DFT results

When the recoil ejection of Hf(NH3) from the surface of aminated monoclinic HfO2(001), with 3.8 bridging NH2 and 3.8 bridging OH per nm², then modified (added HF: 0.9 per nm²) (kick along the outward normal to the group Hf(NH3) as a whole, which has 5 Hf-O and 1 Hf-F bonds to the surface and whose Hf lies 2.72 Å below the highest atom, 1.06 nm² cell at 0 K, one trajectory after a recoil of 19.27 eV, the departing fragment being the kicked atoms with any ligands that hung on them, less any that have broken away) is calculated with r2SCAN molecular dynamics (remark: may be off, as the trajectory didn't conserve energy well), the kinetic energy of the leaving fragment in the normal direction, t = 130.3 fs is 2.43 eV, the kinetic energy of the leaving fragment in the normal direction, t = 161.8 fs is 2.40 eV, the kinetic energy of the leaving fragment in the normal direction, t = 196.3 fs is 1.67 eV, the kinetic energy of the leaving fragment in the normal direction, t = 241.3 fs is 1.16 eV, the kinetic energy of the leaving fragment in the normal direction, t = 292.3 fs is 1.09 eV and the kinetic energy of the leaving fragment in the normal direction, t = 347.8 fs is 0.72 eV.